First-principles data

Formula & Space group & Theory & ε_2^inter(0.5 eV) & ε_2^inter(0.75 eV) & ε_2^inter(1 eV) & ε_2^inter(1.25 eV) & ε_2^inter(1.5 eV) & ε_2^inter(2 eV) \\
\hline
Ba3Bi2O7 & I4/mmm & r2SCAN & 0.00 & 0.81 & 11 & 1.5 & 0.00 & 0.00 \\